[optB88-vdW] TiPtSe2Te2 [Pm], two-dimensional (2D) nanosheet, 1L (remark: doubtful: it includes the strain energy of another functional's geometry): formation energy = -0.49 eV per atom